At the DFT (r2SCAN) level, HfTiMo₂N₂ in Pm (+2.25% shear strain between [001] and [010]) shows a mean nearest-neighbour (NN) spacing of 2.103 Å, a shortest N–X distance (X in the first shell) of 2.083 Å and a longest N–neighbour distance in the first coordination sphere of 2.213 Å.